Formula; Case; Method; Remark; Result
reaction HfH(cyclo[CCHCHCHCH])(NH)* → HfH(NH)* + cyclo[CCHCHCHCH]* on Hf/N-terminated HfN(100); -; rev-vdW-DF2; this method puts whole depositions too far uphill; reaction energy (each species adsorbed separately) 1.61 eV
SiH2I2* → SiHI2* + H* on Br-precovered, Si-terminated Mo3Si(110) (7.4 Br/nm²); supercell area of 1.35 nm²; r2SCAN+rVV10//rev-vdW-DF2; "not checked against measurements; the layer rearranges into a higher form than its reference, and a lower one may exist; an adsorbed state may be short-lived"; reaction energy (each species adsorbed separately) 0.74 eV
the reaction H2* + Cl* → HCl* + H* on Co/Si-terminated CoSi(100) precovered with 8.5 Cl per nm²; 1.17 nm² cell; rev-vdW-DF2; "not checked against measurements; the surface itself rearranges; the layer rearranges into a higher form than its reference, and a lower one may exist"; reaction energy (each species adsorbed separately) -0.45 eV
dissociation of adsorbed CH into adsorbed C and H atoms on the Al/Ru-terminated RuAl(110) surface; -; optB88-vdW//rev-vdW-DF2; not checked against measurements; reaction energy (each species adsorbed separately) 0.02 eV
La2O3 in non-crystalline form; reaction La-O + H2O → La-OH + H-O of one molecule with one La-O bond, averaged over 2 representative bonds; r2SCAN on r2SCAN+rVV10 geometries; "the same calculation in r2SCAN+rVV10 missed its lab check on reaction energies; a learned potential made the glass; the search is unsure in glasses with a metal; many such bonds gave no path; at some sites the attacked bond doesn't fully break; at some sites the search may have missed a lower form"; reaction energy (from the free gas and the empty glass, negative if favourable) -0.87 eV
reaction Ti(N(CH3)2)(NH3)(Cp)* → Ti(N(CH3)2)(Cp)* + NH3* on N/Ti-terminated TiN(100); -; RPBE//rev-vdW-DF2; this method puts whole depositions too far uphill; reaction energy (each species adsorbed separately) -0.55 eV
mono-F-terminated Si(100)-(2×1) (one F bonded to each dimer atom); etch step (*Si)2(*SiF)SiF + F(g) → (*Si)(*SiF)SiF2 + *Si• (F• breaking the Si-Si back bond), 1.18 nm² supercell; HSE06-D3(BJ)//r2SCAN+rVV10 with a CCSD(T) cluster correction; "not checked against measurements; the path was followed in a higher electronic state"; reaction energy (from the separated reactants to the product) -3.53 eV
elementary step CHC* + * → CH* + C* on Rh(100); -; optB88-vdW//rev-vdW-DF2; not checked against measurements; reaction energy (each species adsorbed separately) -0.72 eV
bare AlN(000-1)-2×2 surface with Al adatoms; "reaction Si2H6(g) → SiH3* + SiH3* (dissociative adsorption; SiH3 goes to the N rest atom and SiH3 to the Al adatom) at an adatom and the nearest rest atom (bare Al and bare N), 1.00 nm² supercell"; RPBE//r2SCAN+rVV10; not checked against measurements; reaction energy (from the separated reactants to the product) -2.34 eV
reaction Ti(cyclo[CCHCHCHCH])Cl3* → TiCl3* + cyclo[CCHCHCHCH]* on Si-terminated C49-TiSi2(021) (axes a < c < b); -; RPBE//rev-vdW-DF2; "this method puts whole depositions too far uphill; the surface itself rearranges"; reaction energy (each species adsorbed separately) 0.94 eV
the reaction cyclo[CH(SiI2)CHCHCHCH]* → (Cp)* + SiI2* on Si-terminated Mo5Si3(110); -; r2SCAN+rVV10//rev-vdW-DF2; not checked against measurements; reaction energy (each species adsorbed separately) 0.25 eV
surface reaction NO(ads) → N(ads) + O(ads) on Al-terminated NiAl(100); -; r2SCAN+rVV10//rev-vdW-DF2; not checked against measurements; reaction energy (each species adsorbed separately) -2.88 eV
reaction SiCH3* + H* → CH4* + Si* on Ni/Si-terminated NiSi(010) (axes b < a < c); -; r2SCAN+rVV10//rev-vdW-DF2; not checked against measurements; reaction energy (each species adsorbed separately) 0.74 eV
ZnF2 (110) surface; "ligand transfer F* + AlCl(CH3)2 → Cl* + AlF(CH3)2, which hands Cl to a top Zn atom (originally bonded to 5 F; already with 1 Cl in place of as many F), 1.65 nm² supercell"; rev-vdW-DF2//r2SCAN+rVV10; not checked against measurements; reaction energy (from the separated reactants to the separated products, in the surface's lowest form found) -0.50 eV
diamond(100)(2×1) with each dimer atom capped by one H; etch step (*C)2(*CH)CH + H2O2(g) → (*C)2CH(OH) + *CH(OH) (H2O2 breaking the C-C dimer bond), 1.01 nm² supercell; ωB97M-V//r2SCAN+rVV10; not checked against measurements; "reaction energy (from the separated reactants to the product) -0.15 eV; reaction energy (from the separated reactants to the product, at the best site found) -0.57 eV"
the reaction SiH4* → SiH3* + H* on Si-terminated IrSi(011) (axes b < a < c) precovered with 2.5 CH2CHCH2 per nm²; 1.57 nm² cell; optB88-vdW//rev-vdW-DF2; not checked against measurements; reaction energy (each species adsorbed separately) -1.71 eV